Calculated properties

* dissociative electron attachment to gas-phase CoO yielding O⁻ and Co: ωB97M-V//ωB97X-D3(BJ) (remark: not checked against measurements; unsure, as CCSD(T) disagrees) thermochemical onset at 0 K 2.59 eV
* the gas-phase ion-pair formation e⁻ + 4-ClC6H4NH2 → C6H5ClN⁺ (SMILES [NH]c1ccc(Cl)cc1) + H⁻ + e⁻, parent molecule: 4-chloroaniline: ωB97M-V//ωB97X-D3(BJ) (remark: not checked against measurements) thermochemical onset at 0 K 10.97 eV
* the gas-phase dissociative ionization e⁻ + NH2OH → NH2 + OH⁺ + 2 e⁻, parent molecule: hydroxylamine: B2GP-PLYP-D3(BJ)//ωB97X-D3(BJ) (remark: this method's mean absolute error is over its lab check's limit) thermochemical onset at 0 K 15.46 eV
* dissociative electron ionisation of an isolated ZrOF₂ molecule giving neutral ZrF₂, O⁺ and 2 outgoing electrons: CCSD(T)//ωB97X-D3(BJ) (remark: not checked against measurements; a ground state's spin is unsure) thermochemical onset at 0 K 21.11 eV